DFT results

When CaZnIn(OH)S3 in P-3m1 is calculated with HSEsol, the net magnetic moment μ is 0.00 μ_B/atom.
We ran r2SCANh on YAgBi22Al8O48 in P1 and found that its formation enthalpy is -1.75 eV per atom.
We ran HSE on Y23CuAl8O48 in Pm and found that its calculated band gap with SOC is 2.54 eV.
We ran r²SCAN on Ba4Ir2O9 in P321 and found that its volume per atom is 16.7 Å³ per atom.
When CdZn3Ga4Sb4Te4 in Cm is calculated with r2SCAN+rVV10, the shear elastic modulus is 27 GPa and the Young's modulus E is 69 GPa.
When LuPt5Si in P4/mmm is calculated with r²SCAN, the net magnetic moment μ is 0.00 μ_B/atom.
We ran r2SCAN+rVV10 on CoSn8 in P-62m and found that its mass per unit volume is 7.53 g/cm3, its energy above the convex hull of competing phases is 128 meV/atom, its cohesive energy Ec is 3.51 eV per atom and its total density of states (TDOS) at EF is 0.53 per eV per atom.
We ran r²SCAN on TiGe2Si9N16 in Pm and found that its mass per unit volume is 3.62 g/cm3, its energy above the convex hull of competing phases is 44 meV/atom and its cohesive energy Ec is 5.77 eV per atom.
When the (120) surface of Cu3MoAsSe3 in Pma2 is calculated with r²SCAN (remark: may be polar), the specific surface energy is 0.57 J m⁻².
When Gd16Bi2O27 in C2/m is calculated with HSE, the calculated band-gap energy is 3.87 eV.
When KBi3O3SIF in P21/m is calculated with r2SCAN+rVV10, the volume per atom is 20.4 Å³ per atom.
We ran r²SCAN on Ra3(AsO4)2 in P-3 and found that its ε(0) is 8.1.
When the K7AgV8Te8O48 (0001) surface in P-3 is calculated with r²SCAN, the specific surface energy is 0.36 J m⁻².
When Al8O7Cl8 in Cmm2 is calculated with r2SCAN+rVV10, the mass per unit volume is 2.89 g/cm3, the energy above the convex hull of competing phases is 78 meV/atom and the cohesive energy Ec is 5.12 eV per atom.
We ran r²SCAN on Sr2Pa2O7 in Fd-3m and found that its volume per atom is 16.6 Å³ per atom.
We ran r²SCAN on Ti9Pt7N2 in Pm-3m and found that its mass per unit volume is 11.72 g/cm3, its energy above the convex hull of competing phases is 108 meV/atom, its cohesive energy Ec is 6.19 eV per atom and its total density of states (TDOS) at EF is 0.61 per eV per atom.